Calculated properties

Within DFT (r2SCAN), In4Rh2Zr5 in Pbam is found to have a closest Zr–Rh contact distance of 2.68 Å, a closest Rh–In contact distance of 2.87 Å and a smallest zirconium–zirconium separation d_min of 3.09 Å.

Within r²SCAN+rVV10, K3Sc2TiTe6 in C2/m is found to have a closest Ti–Te contact distance of 2.88 Å, a closest Sc–Te contact distance of 2.94 Å and a closest K–Te contact distance of 3.43 Å.

NbSc2Si2 in P4/mbm was studied in DFT (r2SCAN), where its smallest silicon–silicon separation d_min equals 2.44 Å, its closest Sc–Si contact distance equals 2.72 Å and its closest Nb–Si contact distance equals 2.73 Å.

Within r²SCAN+rVV10, Sn2YCsCl8 in P-1 is found to have a closest Sn–Cl contact distance of 2.50 Å, a closest Y–Cl contact distance of 2.60 Å and a closest Cs–Cl contact distance of 3.35 Å.

Within r²SCAN+rVV10, SiS in Cmc21 is found to have a closest Si–S contact distance of 2.15 Å.

Within DFT (r2SCAN), U3CaRb4O12 in Im-3m is found to have a closest U–O contact distance of 1.95 Å, a closest Ca–O contact distance of 2.39 Å and a closest Rb–O contact distance of 3.07 Å.

CrGd2BaO5 in Immm was studied in r²SCAN+U, where its closest Cr–O contact distance equals 1.92 Å, its closest Gd–O contact distance equals 2.31 Å and its closest Ba–O contact distance equals 2.92 Å.

Fe4VGe in C2/m was studied in DFT (r2SCAN), where its smallest iron–iron separation d_min equals 2.47 Å, its closest V–Fe contact distance equals 2.51 Å and its closest Fe–Ge contact distance equals 2.55 Å.

NiTaZr2 in P4/mmm was studied in DFT (r2SCAN), where its closest Zr–Ni contact distance equals 2.78 Å and its closest Zr–Ta contact distance equals 3.05 Å.

α-MnTe in P63/mmc was studied in DFT (r2SCAN), where its closest Mn–Te contact distance equals 2.90 Å.

HoPSe2S2 in P-1 was studied in r²SCAN+rVV10, where its closest P–S contact distance equals 2.00 Å, its closest P–Se contact distance equals 2.22 Å and its closest Ho–S contact distance equals 2.70 Å.

Ir4NdB4 in P42/n was studied in DFT (r2SCAN), where its smallest boron–boron separation d_min equals 1.86 Å, its closest Ir–B contact distance equals 2.09 Å and its closest Nd–B contact distance equals 2.91 Å.

Within r²SCAN+U+rVV10, MgCoCl4 in P2/m is found to have a closest Co–Cl contact distance of 2.46 Å and a closest Mg–Cl contact distance of 2.49 Å.

Y2SrTe4 in Pnma was studied in r²SCAN+rVV10, where its closest Y–Te contact distance equals 3.02 Å and its closest Sr–Te contact distance equals 3.41 Å.

C14H19BrO4 in P21 was studied in r²SCAN+rVV10, where its closest C–H contact distance equals 1.09 Å, its closest C–O contact distance equals 1.21 Å, its smallest carbon–carbon separation d_min equals 1.51 Å and its closest C–Br contact distance equals 1.98 Å.

Mo2FeLiO8 in P-1 was studied in r²SCAN+U, where its closest Mo–O contact distance equals 1.71 Å, its closest Fe–O contact distance equals 1.96 Å and its closest Li–O contact distance equals 1.98 Å.

NiYbH3 in Pm-3m was studied in DFT (r2SCAN), where its closest Ni–H contact distance equals 1.74 Å and its closest Yb–H contact distance equals 2.47 Å.

AlPd2Zr2 in P4/mbm was studied in DFT (r2SCAN), where its closest Zr–Pd contact distance equals 2.67 Å and its closest Pd–Al contact distance equals 2.88 Å.

Within r²SCAN+U, ZnFeF5·2H2O in Imma is found to have a closest O–H contact distance of 0.97 Å, a closest H–F contact distance of 1.84 Å, a closest Fe–F contact distance of 1.93 Å and a closest Zn–O contact distance of 2.02 Å.

Within DFT (r2SCAN), IrCa3Ba in Pm-3m is found to have a closest Ca–Ir contact distance of 2.84 Å and a closest Ba–Ca contact distance of 4.02 Å.

Sn2Nb3ZrC2 in P3m1 was studied in DFT (r2SCAN), where its closest Nb–C contact distance equals 2.21 Å, its closest Zr–C contact distance equals 2.29 Å and its closest Nb–Sn contact distance equals 2.98 Å.

Within r²SCAN+rVV10, USc3Tl3Se8 in R-3m is found to have a closest Sc–Se contact distance of 2.72 Å, a closest U–Se contact distance of 2.83 Å and a closest Tl–Se contact distance of 3.27 Å.

Within DFT (r2SCAN), AuIr2B2 in I4/mmm is found to have a smallest boron–boron separation d_min of 2.07 Å, a closest Ir–B contact distance of 2.11 Å and a closest Ir–Au contact distance of 2.90 Å.

Within r²SCAN+rVV10, C10H10BCl2F4Mo in Pmmn is found to have a closest C–H contact distance of 1.08 Å, a closest B–F contact distance of 1.40 Å, a closest Mo–C contact distance of 2.32 Å and a closest Mo–Cl contact distance of 2.40 Å.